## an adlayer of SiCl on Si/Ti-terminated Ti5Si3(0001), 1.44 nm² cell
rev-vdW-DF2 results
remark: at best metastable in rev-vdW-DF2; lies above a mixture of thinner and denser layers in rev-vdW-DF2; the program warned about an electronic state
work function of the adsorbate-covered surface at 6.3 per nm²: 5.22 eV
average net Bader charge on each adsorbate at 6.3 nm^-2: -0.41 e